DFT results

We ran r²SCAN molecular dynamics on one impact of a neutral 15 eV Ar atom on bare W(110) (incident along the normal, aimed at a point 0.1 Å from the highest W atom, on a line that passes 0.10 Å from W at the top and 1.48 Å from W 2.1 Å below the top, slab at 0 K, depths below the host's highest atom, negative above it) (remark: one trajectory, not a mean) and found that its nearest-neighbor distance of the projectile at t = 1.3 fs is 4.29 Å, its nearest-neighbor distance of the projectile at t = 8.9 fs is 3.64 Å, its nearest-neighbor distance of the projectile at t = 16.6 fs is 2.99 Å, its nearest-neighbor distance of the projectile at t = 24.3 fs is 2.34 Å, its nearest-neighbor distance of the projectile at t = 34.8 fs is 1.67 Å and its nearest-neighbor distance of the projectile at t = 36.4 fs is 1.65 Å.

When pseudomorphic rhenium on silver (111) is calculated with RPBE (remark: the same calculation in r2SCAN+rVV10 missed its lab check on wetting), the layer 1 addition energy per atom, relative to the equilibrium bulk metal (negative: wets) is 2.48 eV, the layer 2 addition energy per atom, relative to the equilibrium bulk metal is -0.74 eV, the layer 3 addition energy per atom, relative to the equilibrium bulk metal is 0.57 eV, the change in surface energy on adding the first monolayer, relative to the bulk metal is 5.17 J/m2, the energy released per atom on forming the first monolayer from free gas-phase atoms (positive if exothermic) is 4.57 eV and the ΔE_bury per atom (first ML beneath one substrate layer) is -0.52 eV.

We ran r²SCAN+rVV10 on the reaction B-O + NH3 → B-NH2 + H-O of one molecule with one B-O bond in BPSG with an atomic ratio B:P:Si = 3:2:14 (modeled as Si28B6P4O75) (attack on B in one BO3 unit, breaking a representative 1.37 Å bond to the O that bridges 1 B and 1 Si at 138°) (remark: barely checked against measurements; the glass is a bond-switching model; probably about 0.2 eV too low, to judge by coupled cluster on molecules) and found that its barrier height ΔE‡ relative to the infinitely separated molecule and glass is 0.91 eV and its barrier height from the molecule's lowest-energy configuration adjacent to the bond is 1.63 eV.

We ran PW6B95-D3(BJ)//ωB97X-D3(BJ) on the gas-phase ligand exchange Ru(C2H5)Cp(CO)2 + SiH2Cl2 → RuHCp(CO)2 + SiHCl2CH2CH3 (remark: not checked against measurements) and found that its reaction enthalpy ΔHr (298 K) is -80.7 kJ mol⁻¹.

We ran scalar-relativistic MP2 on a two-atom system of uncharged Cl and Kr in free space (vs. Ecm, classical scattering on the repulsive part of V(r), lowest state found) (remark: not checked against measurements) and found that its transport cross section at 100 eV is 4.10 Å², its transport cross section at 300 eV is 2.40 Å² and its transport cross section at 1000 eV is 1.14 Å².

We ran scalar-relativistic ωB97M-V on a two-atom system of uncharged Ne and Ir in free space (vs. Ecm, classical scattering on the repulsive part of V(r), lowest state found) (remark: not checked against measurements) and found that its transport cross section at 100 eV is 3.38 Å², its transport cross section at 300 eV is 2.05 Å², its transport cross section at 1000 eV is 1.07 Å² and its transport cross section at 3000 eV is 0.532 Å².

We ran ωB97M-V//ωB97X-D3(BJ) on gaseous FeI(CO)4 (name: tetracarbonyliodoiron) and found that its Fe 3d character of the orbital vacated on vertical ionization is 62 %, its I 5p character of the orbital vacated on vertical ionization is 15 %, its C 2p character of the orbital vacated on vertical ionization is 8 %, its C 2s character of the orbital vacated on vertical ionization is 8 %, its O 2p character of the orbital vacated on vertical ionization is 4 % and its rms radius of the hole orbital for vertical ionization is 1.6 Å.

We ran HSE06 (relaxed in HSE06) on the F_O defect in a-In-Ga-Zn-O with a cation ratio of In:Ga:Zn = 1:2:1 (originally four-coordinate O site, 1.99 Å to Zn, 2.16 Å to In, 2.18 Å to Ga, 2.23 Å to In, Fermi level at the bottom of the conduction band, ½F2 and ½O2 as references) (remark: a learned potential made the glass; not checked against measurements; one site in one model) and found that its formation energy of the defect in the +1 charge state is -0.99 eV.

We ran DFT (r2SCAN) on a Zn atom (bonded to 4 O; 3.29 Å from the defect) at an O vacancy holding two H (charge +2; as one H on metal and a hydroxyl; the missing O was bonded to 1 Ga and 2 Zn; nearest metals Ga at 2.1 Å, Zn at 2.2 Å, Zn at 2.5 Å, Zn at 3.3 Å and Ga at 3.9 Å) in a-InGaZnO4 (low density, 5.53 g/cc) (remark: not checked against measurements; a learned potential made the glass; without the cell's charged background, about 0.2 eV higher per unit of positive charge; with the core hole its sign may differ) and found that its initial-state chemical shift of the Zn 1s binding energy from its mean in the defect-free film is -0.21 eV and its initial-state contribution to the Zn 1s binding energy shift, referenced to the same atom with no defect present is 0.19 eV.

We ran RPBE on rescaled r²SCAN geometries on bromine in an interstitial position (Br(i)) in cubic Ir (No. 225) (P_HBr = P_H2 = 1 bar, solid solution only, compounds not considered) (remark: not checked against measurements; the small cell strains the interstitial, raising its energy) and found that its log10 of the bromine solubility (atoms per host atom) at 100 °C is -157.8, its log10 of the bromine solubility (atoms per host atom) at 400 °C is -90.0 and its log10 of the bromine solubility (atoms per host atom) at 800 °C is -58.5.

We ran scalar-relativistic MP2 on an isolated pair of neutral Rh and Sb atoms (lowest electronic state found, relative to the separate atoms) (remark: not checked against measurements) and found that its interatomic potential energy U(r) at r = 1 Å is 257.4 eV, its interatomic potential energy U(r) at r = 1.1 Å is 167.4 eV, its interatomic potential energy U(r) at r = 1.2 Å is 107.7 eV, its interatomic potential energy U(r) at r = 1.3 Å is 68.11 eV, its interatomic potential energy U(r) at r = 1.4 Å is 42.08 eV and its interatomic potential energy U(r) at r = 1.5 Å is 24.80 eV.

We ran DFT (r2SCAN) on a Zn atom (bonded to 3 O and 1 H; to 4 O without the defect; 1.73 Å from the defect) at an O vacancy holding one H (charge +1; as H on metal; the missing O was bonded to 1 Ga and 2 Zn; nearest metals Ga at 1.7 Å, Zn at 1.9 Å, Zn at 2.9 Å, Ga at 3.4 Å and Zn at 3.4 Å) in amorphous phase of In-Ga-Zn-O with 1:1:4 cation stoichiometry (remark: such values missed their lab check; a learned potential made the glass) and found that its ⁶⁷Zn quadrupole coupling constant (C_Q) is -14.9 MHz and its asymmetry ηQ of the quadrupole coupling tensor is 0.50.